Simulation summary

Ba$_4$CaTi$_5$O$_{15}$ (P4/mmm, #123); DFT (r2SCAN); atomic volume 12.5 A^3/atom